Computed values

Formula, Space group, Case, Theory, Mean nearest-neighbour distance [Å], Film thickness measured between the outermost atomic centers [Å], Shortest interatomic contact [Å]
RbZnInAs2 (100), "C2/m, No. 12", 13.5 Å thick film, hybrid DFT (HSE06), 2.777, 11.77, 2.576